With PBEsol molecular dynamics, we obtain for one impact of a neutral 4 eV Xe atom on pristine platinum (111) surface (45° off-normal incidence, aimed along a line 0.89 Å from one top-layer Pt atom and 1.11 Å from another, substrate temperature 0 K) (remark: not checked against measurements; one trajectory, not a mean) a greatest depth of the Xe (below the host's highest atom, negative above it) of -2.01 Å and a greatest recoil energy of any of the slab's atoms of 1.19 eV.